Computed values

tetragonal Cu2SiO4 (I41/amd, no. 141), +1.5% [001] uniaxial strain by MACE-MPA-0 (machine-learned potential) (remark: doubtful: it relaxed to a cell whose proportions differ from the given one's by over 8%) -> energy relative to the unstrained structure 0.210 meV per atom, stress along the uniaxial loading direction (positive for tension) 0.370 GPa
cubic tungsten oxide WO3 (Pm-3m, no. 221), under biaxial strain of +1.6% in the (110) plane, other dimensions fixed by LDA -> energy relative to the unstrained structure 11.94 meV per atom, average in-plane stress (tensile positive) 8.975 GPa
monoclinic bismuth vanadium telluride BiVTe4 (P2/m, no. 10), (001) in-plane biaxial strain of -3.6% by PET-OMat-S (machine-learned potential) (remark: doubtful: it relaxed to a cell whose proportions differ from the given one's by over 8%) -> energy relative to the unstrained structure 11.25 meV per atom, average in-plane stress (tensile positive) -1.678 GPa
monoclinic Sn2GeSe6 (C2/m, no. 12), (001) in-plane biaxial strain of +1.2% by CHGNet 0.3.0+D3(BJ) (machine-learned potential) -> energy relative to the unstrained structure 0.869 meV per atom, average in-plane stress (tensile positive) 0.498 GPa